Simulation summary

Mg₂Al₂Se₃Te₂ in No. 164 was studied in r²SCAN+D3(BJ), where its electron band mass equals 0.32 mₑ.